[RPBE//rev-vdW-DF2] CH3OH surface species on ScSi(010) with Sc and Si in the topmost layer (axis lengths c < a < b) (remark: the same calculation in rev-vdW-DF2 missed its lab check on binding energies; the program warned about an electronic state): harmonic Gibbs free energy of adsorption at 10 Pa and 200 °C = 0.67 eV, harmonic Gibbs free energy of adsorption at 10 Pa and 300 °C = 0.90 eV, harmonic Gibbs free energy of adsorption at 10 Pa and 400 °C = 1.13 eV